{"formula": "CH₂CH* → C₂H₂* + H* on Pt(111)", "xc": "optB88-vdW//rev-vdW-DF2", "remark": "the same calculation in rev-vdW-DF2 missed its lab check", "activation barrier from the adsorbed reactant [eV]": 0.88}
{"formula": "reaction Al(N(CH3)2)2(Me-amd)* → Al(N(CH3)2)(Me-amd)* + N(CH3)2* on Al-terminated θ-CuAl2(001)", "case": "Me-amd: N,N'-dimethylacetamidinate", "xc": "optB88-vdW//rev-vdW-DF2", "remark": "the same calculation in rev-vdW-DF2 missed its lab check", "activation barrier from the adsorbed reactant [eV]": 1.09, "energy of the transition state relative to the gas-phase reactant [eV]": -1.59}
{"formula": "CH₃C(CH)CC(CH₂)CH₃* → CH₃C(CH)CC(CH)CH₃* + H* on Ru(101̄1)", "xc": "r²SCAN+rVV10//rev-vdW-DF2", "remark": "the same calculation in rev-vdW-DF2 missed its lab check", "activation barrier from the adsorbed reactant [eV]": 0.47}
{"formula": "the reaction SiHOC(CF3)(CHC(CF3)(O))* → SiOC(CF3)(CHC(CF3)(O))* + H* on Ir(111)", "xc": "r²SCAN+rVV10//rev-vdW-DF2", "remark": "the same calculation in rev-vdW-DF2 missed its lab check", "activation barrier from the adsorbed reactant [eV]": 0.31}
{"formula": "CH₂C* → CH₂* + C* on the Mo/N-terminated β-Mo₂N(001) surface", "xc": "optB88-vdW//rev-vdW-DF2", "remark": "the same calculation in rev-vdW-DF2 missed its lab check", "activation barrier from the adsorbed reactant [eV]": 1.21}
{"formula": "dissociation of adsorbed HCHO into adsorbed CH₂ and O on the Al/Rh-terminated RhAl(110) surface", "xc": "r²SCAN+rVV10//rev-vdW-DF2", "remark": "the same calculation in rev-vdW-DF2 missed its lab check", "activation barrier from the adsorbed reactant [eV]": 0.50, "energy of the transition state relative to the gas-phase reactant [eV]": -0.91}
{"formula": "SiBr₃I_ads → SiBr₂I_ads + Br_ads on silicon-terminated TiSi₂(111) with the C54 structure", "xc": "optB88-vdW//rev-vdW-DF2", "remark": "the same calculation in rev-vdW-DF2 missed its lab check", "activation barrier from the adsorbed reactant [eV]": 0.33, "energy of the transition state relative to the gas-phase reactant [eV]": -0.30}
{"formula": "decomposition of adsorbed Ru(CH₃CH(CH₂)CH₃)F₄ to adsorbed Ru(CH₃C(CH₂)CH₃)F₄ and an adsorbed hydrogen atom on the aluminum-terminated (100) surface of RuAl", "xc": "rev-vdW-DF2", "remark": "this method missed its lab check", "activation barrier from the adsorbed reactant [eV]": 1.99}
{"formula": "the reaction Ni(CH2CHCH2)(Cp)* → Ni(Cp)* + CH2CHCH2* on Al/Ni-terminated NiAl(110) precovered with 12.8 Al per nm²", "case": "0.94 nm² cell", "xc": "rev-vdW-DF2", "remark": "this method missed its lab check on clean surfaces' barriers; DFT didn't follow the whole path", "activation barrier from the adsorbed reactant [eV]": 0.52, "energy of the transition state relative to the gas-phase reactant [eV]": -0.26}
{"formula": "reaction Mo(N(CH3)2)4* → Mo(N(CH3)2)3* + N(CH3)2* on Mo(110) precovered with 4.6 H per nm²", "case": "simulation cell of 1.75 nm² in the surface plane", "xc": "r²SCAN+rVV10//rev-vdW-DF2", "remark": "the same calculation in rev-vdW-DF2 missed its lab check on clean surfaces' barriers; the top lies below the separated reactants or products", "activation barrier from the adsorbed reactant [eV]": -0.01, "energy of the transition state relative to the gas-phase reactant [eV]": -4.22, "energy of the transition state less that on the clean surface, both relative to the gas [eV]": 0.13}
{"formula": "the reaction CH3CHCH2* → CH3CCH2* + H* on Al-terminated γ-TiAl(110)", "xc": "optB88-vdW//rev-vdW-DF2", "remark": "the same calculation in rev-vdW-DF2 missed its lab check", "activation barrier from the adsorbed reactant [eV]": 0.60, "energy of the transition state relative to the gas-phase reactant [eV]": 0.15}
{"formula": "formation of 2 SiH₃* from adsorbed Si₂H₆ on the Si-terminated (011) facet of PtSi (axis lengths c > a > b)", "xc": "RPBE//rev-vdW-DF2", "remark": "the reactant is unbound in this method, so this means little", "activation barrier from the adsorbed reactant [eV]": 0.73}
{"formula": "elementary step NH* → H* + N* on NH/Rh(111) (6.0 NH nm⁻² preadsorbed)", "case": "simulation cell of 1.01 nm² in the surface plane", "xc": "RPBE//rev-vdW-DF2", "remark": "the layer rearranges into a higher form than its reference, and a lower one may exist", "activation barrier from the adsorbed reactant [eV]": 1.18, "reverse activation barrier from the separately adsorbed products [eV]": 1.07, "energy of the transition state less that on the clean surface, both relative to the gas [eV]": 0.69}
{"formula": "dissociation step Al(CH₃CH(CH₂)CH₃)F_ads → Al(CH₃CH(CH₂)CH₃)_ads + F_ads at the Al/Ir-terminated (110) face of IrAl", "xc": "rev-vdW-DF2", "remark": "this method missed its lab check", "activation barrier from the adsorbed reactant [eV]": 0.89}
{"formula": "loss of one H atom from adsorbed CH₃N to the surface, forming CH₂N* and H*, on Si-terminated MoSi₂(112) in the tetragonal phase", "xc": "rev-vdW-DF2", "remark": "this method missed its lab check; the surface itself rearranges; the barrier may be too low, as DFT didn't follow the whole path", "activation barrier from the adsorbed reactant [eV]": 1.43}
{"formula": "*SiH₃CH₃ → *CH₃ + *SiH₃ on the Si-terminated (110) facet of Mo₃Si", "xc": "r²SCAN+rVV10//rev-vdW-DF2", "remark": "the same calculation in rev-vdW-DF2 missed its lab check", "activation barrier from the adsorbed reactant [eV]": 0.88, "energy of the transition state relative to the gas-phase reactant [eV]": -0.66}